rev-vdW-DF2 predicts that EtCp(ads) → cyclo[C(CHCH3)CHCHCHCH](ads) + H(ads) on Ru(10-11) (remark: this method missed its lab check) has an ETS − EIS, with the adsorbed reactant as initial state of 0.00 eV.
RPBE//rev-vdW-DF2 gives the reaction COH* → CO* + H* on Mo(111) an ETS − EIS, with the adsorbed reactant as initial state of 0.41 eV.